{"compound": "amorphous SiO2 with 4.1 OH/nm²", "system": "methoxytrimethylsilane adsorbed, surface cell area 1.45 nm², p = 10 Pa", "method": "transition-state theory on ωB97M-V//r²SCAN+rVV10", "remark": "not checked against measurements; one patch of a glass that a learned potential made; the slab has a lower form", "log10 of the equilibrium fractional coverage by the intact molecule, ignoring reactions (250 °C)": -4.4}
{"compound": "InGaZnO4 in a low-density amorphous state at 5.24 g/cm³", "system": "Ga atom (bonded to 4 O; 2.97 Å from the defect) at an O vacancy holding one H (charge -1; as H on metal; the missing O was bonded to 2 In and 2 Zn; nearest metals Zn at 2.1 Å, In at 2.2 Å, In at 2.3 Å, Zn at 2.3 Å and Ga at 3.4 Å)", "method": "HSE06 on r²SCAN geometries", "remark": "such values missed their lab check; a learned potential made the glass; it may ionize in a larger cell; metals trap two of the electrons, and in HSE06 such forms are almost never as stable as charge +1", "quadrupole coupling C_Q of ⁷¹Ga [MHz]": 15.5}
{"compound": "amorphous mixed oxide of indium, gallium and zinc in the atomic proportions 1:1:2", "system": "Zn atom (bonded to 5 O; to 4 O without the defect; 2.47 Å from the defect) at interstitial H (charge +1; as a hydroxyl; nearest metals Zn at 2.2 Å, Zn at 2.4 Å, Zn at 2.5 Å, Ga at 2.5 Å and In at 2.7 Å)", "method": "LAK on r²SCAN geometries", "remark": "such values missed their lab check; a learned potential made the glass; the sign means little, as η is near 1", "quadrupole coupling C_Q of ⁶⁷Zn [MHz]": 21.6}
{"compound": "bare (111)-oriented rhodium surface", "system": "C atom (bonded to H, 2 C and Mg, and to Rh of the surface) of intact adsorbed MgCp2, 1.01 nm⁻² coverage", "method": "PBEsol ΔSCF on r²SCAN+rVV10 geometries", "remark": "not checked against measurements; partly dissociated, with a bond stretched by over 18%; at best metastable, as a reacted form is lower", "core-level C 1s binding-energy shift (relative to C bonded to H, 2 C and Mg in gaseous MgCp2, after adding the adsorbate-free surface's work function) [eV]": -0.69}
{"compound": "bulk diffusion of Zn in fcc Cu", "method": "RPBE", "remark": "the same calculation in r2SCAN missed its lab check", "activation energy including any defect formation [eV]": 1.64}
{"compound": "β-phase Si3N4 (0001) surface functionalized with OH at 6.0 groups/nm² and NH at 6.0 groups/nm²", "system": "etch step (*N)2(*NH)SiF + H2O(g) → (*N)(*NH)SiF(OH) + *NH (H2O breaking the Si-N back bond (to *N)), 1.50 nm² surface cell", "method": "r²SCAN+rVV10", "remark": "this method missed its lab check on barriers; a higher saddle may lie on the way; the saddle covers only a later part of the step; the saddle covers only part of the step; the saddle may be that of another motion; the surface is metastable, as it has a lower form", "reverse barrier [eV]": 0.83}
{"compound": "gas-phase reaction WCl5(NMe3) → WCl5 + NMe3", "method": "a collision-limit estimate on ωB97M-V//PBE0-D3(BJ)", "remark": "not checked against measurements; spin-orbit coupling is treated only roughly", "log10 of an upper bound on the high-pressure rate constant in s⁻¹ (200 °C)": 7.5, "log10 of an upper bound on the high-pressure rate constant in s⁻¹ (300 °C)": 9.4, "log10 of an upper bound on the high-pressure rate constant in s⁻¹ (400 °C)": 10.7}
{"compound": "amorphous Ga-Zn-O with Ga:Zn = 5:1", "system": "Ga atom (bonded to 4 O; 2.33 Å from the defect) at interstitial H (charge -1; as a hydroxyl; nearest metals Ga at 2.3 Å, Zn at 2.8 Å, Ga at 3.0 Å, Ga at 3.1 Å and Ga at 3.1 Å)", "method": "LAK on r²SCAN geometries", "remark": "such values missed their lab check; a learned potential made the glass; metals trap two of the electrons, and in HSE06 such forms are almost never as stable as charge +1", "quadrupole coupling C_Q of ⁷¹Ga [MHz]": 17.0}
{"compound": "bare CoSi2(111) slab whose topmost trilayer is Si–Co–Si", "system": "surface Si atom (bonded to 3 Co, and to N of the adsorbate; level with the adsorbate-free surface's top heavy atom) beside intact adsorbed NMe3, 0.91 nm⁻² coverage", "method": "PBEsol ΔSCF on r²SCAN+rVV10 geometries", "remark": "its lab check passed, but had no case like this", "core-level Si 2p3/2 binding energy (from the Fermi level, calibrated to one measured line) [eV]": 99.56, "core-level Si 2p3/2 binding-energy shift (relative to the substrate's own line) [eV]": -0.02}
{"compound": "H-terminated Si(100)-(2×1), one H per surface dimer atom", "system": "reaction Si-H* + Si(nPr)(OMe)3 → Si-OMe* + SiH(nPr)(OMe)2 (Si(nPr)(OMe)3 = trimethoxy(propyl)silane), 1.18 nm² supercell", "method": "optB88-vdW//r²SCAN+rVV10", "remark": "not checked against measurements", "reaction energy (from the separated reactants to the adsorbed products) [eV]": -0.34, "reaction energy (from the separated reactants to the separated products) [eV]": 0.24, "desorption energy of the gaseous product [eV]": 0.58}
{"compound": "otherwise H-passivated Ge(001)-2×1 surface", "system": "reaction Si2H6(g) → SiH3* + SiH3* (dissociative adsorption; SiH3 goes to the Ge atom and SiH3 to the Si atom) at the two atoms of one dimer (bare Ge and bare Si), 2.56 nm² surface cell", "method": "RPBE//r²SCAN+rVV10", "remark": "not checked against measurements", "adsorption energy before reaction (negative if bound) [eV]": 0.25, "reaction energy (from the separated reactants to the product) [eV]": -1.46}
{"compound": "TiO2 in the rutile structure with Al on 1 of the Ti sites and H on 1 of the interstitial sites in 8 formula units", "system": "single-domain (001) film at 0 K, biaxial strain of +2%, lowest-energy atomic arrangement found, space group P1, ideal rutile basis with a ≤ b, constant-strain values", "method": "DFT (PBEsol)", "remark": "the same calculation in r2SCAN+rVV10 missed its lab check; the cell is polar, so this may be a frozen ferroelectric's response; undoped rutile TiO2 comes out much too soft", "lowest principal static permittivity": 59.9, "middle principal static permittivity": 76.4, "highest principal static permittivity": 188}
{"compound": "a-MoO3 surface (4.1 OH nm⁻²) representing the native oxide of molybdenum", "system": "reaction [C2H3O2]* + Hf(NMe2)4 → NMe2* + [C2H3O2]Hf(NMe2)3* (Hf(NMe2)4 = tetrakis(dimethylamido)hafnium) at a full inhibitor layer of acetic acid (bound by AcOH + OH* → C2H3O2* + H2O; 4.1 per nm²), surface cell area 1.46 nm², p = 10 Pa", "method": "transition-state theory on HSE06-D3(BJ)//r²SCAN+rVV10", "remark": "not checked against measurements; a lower path may exist; from a constrained structure, not a true saddle; includes a rearrangement of the surface; one patch of a glass that a learned potential made; the reference layer relaxed to a lower form; with estimated vibrations", "Arrhenius activation energy of the reaction from the adsorbed state (250 °C) [eV]": 0.92, "log10 of the rate constant of the reaction from the adsorbed state in s⁻¹ (250 °C)": 3.8}
{"compound": "gas-phase dissociative electron attachment e⁻ + Me2S2 → SMe⁻ + SMe", "system": "parent molecule: dimethyl disulfide", "method": "B2GP-PLYP-D3(BJ)//ωB97X-D3(BJ)", "remark": "not checked against measurements", "thermochemical threshold energy at 0 K [eV]": 0.91}
{"compound": "one Cl atom on free-standing graphene with a six-atom hole (one ring) whose 6 rim atoms are replaced by N", "system": "at the transition state for passing through", "method": "HSE06-D3(BJ) on r²SCAN+rVV10 geometries", "net spin moment [μB]": 1}
{"compound": "Mo(PF3)* → Mo* + PF3* on Si-terminated MoSi2(112) in its tetragonal structure", "method": "rev-vdW-DF2", "remark": "this method puts whole depositions too far uphill", "reaction energy (each species adsorbed separately) [eV]": 1.21}